First-principles data

## Ni-site Ti at the (101) twin boundary in NiSi (MnP structure type), one solute per 1.01 nm² of GB, occupying the most loosely packed Ni site
r2SCAN meta-GGA results
remark: not checked against measurements; the solute relaxes over 1 Å off that site
E_seg relative to a substitutional site in bulk NiSi (negative if bound): -1.37 eV